DFT results

We ran GGA-PBEsol on KO5SbZr (C2/c) and found that its electron effective mass is 0.49 electron masses.
When Ag2HgSe4Sn (I-42m) is calculated with HSE, the electron effective mass is 0.05 electron masses.